DFT results

amorphous Al84Si16 oxide by r²SCAN+rVV10 (remark: a learned potential made the glass) -> harmonic specific heat at 100 K 0.226 J g⁻¹ K⁻¹, harmonic specific heat at 150 K 0.396 J g⁻¹ K⁻¹, harmonic specific heat at 200 K 0.548 J g⁻¹ K⁻¹, harmonic specific heat at 250 K 0.674 J g⁻¹ K⁻¹, harmonic specific heat at 300 K 0.775 J g⁻¹ K⁻¹, harmonic specific heat at 400 K 0.918 J g⁻¹ K⁻¹
glassy C₅₇H₄₃ (1.825 g/cc) by r²SCAN+rVV10 (remark: a learned potential made the glass) -> harmonic specific heat at 500 K 1.71 J g⁻¹ K⁻¹, harmonic specific heat at 600 K 1.97 J g⁻¹ K⁻¹
glassy 28.2B₂O₃-50SiO₂-21.8CaO (mol%) by r²SCAN+rVV10 (remark: a learned potential made the glass) -> harmonic specific heat at 100 K 0.304 J g⁻¹ K⁻¹, harmonic specific heat at 150 K 0.457 J g⁻¹ K⁻¹, harmonic specific heat at 200 K 0.585 J g⁻¹ K⁻¹, harmonic specific heat at 250 K 0.695 J g⁻¹ K⁻¹, harmonic specific heat at 300 K 0.787 J g⁻¹ K⁻¹, harmonic specific heat at 400 K 0.932 J g⁻¹ K⁻¹
amorphous Hf52Al32Zr16 oxide by r²SCAN+rVV10 (remark: a learned potential made the glass) -> κ_min (Cahill-Pohl, 300 K) 1.0 W m⁻¹ K⁻¹, high-temperature minimum thermal conductivity (Cahill model) 1.2 W m⁻¹ K⁻¹, P-wave velocity V_P 5.35 km s⁻¹, transverse elastic wave velocity 2.78 km s⁻¹